With r2SCAN+U+rVV10, we obtain for ThFeI5Br (P1) a magnetization M of 0.00 Bohr magnetons per atom.
Calculations on USi2B2 (P4/mmm) with DFT (r2SCAN) yield a magnetization M of 0.00 Bohr magnetons per atom.
Calculations on ZnLiSbO4 (Imma) with r2SCAN+rVV10 yield a magnetization M of 0.00 Bohr magnetons per atom.
With r2SCAN+rVV10, we obtain for NaBaP (P63/mmc) a magnetization M of 0.00 Bohr magnetons per atom.
With DFT (r2SCAN), we obtain for PdAsS (P213) a magnetization M of 0.00 Bohr magnetons per atom.
With r2SCAN+rVV10, we obtain for SrBaP2Se6 (Pc) a magnetization M of 0.00 Bohr magnetons per atom.
With r2SCAN+rVV10, we obtain for GaAuTe2 (I-42m) a magnetization M of 0.00 Bohr magnetons per atom.
With r2SCAN+rVV10, we obtain for Li2CuN (Pnma) a magnetization M of 0.00 Bohr magnetons per atom.